First-principles data

1. PbMn2O6 (11-20) [P-31m], 7.4 Å thick layer: PBEsol (remark: not the ground state) mean nearest-neighbor separation 1.808 Å, film thickness measured between the outermost atomic centers 7.267 Å, smallest interatomic separation 1.597 Å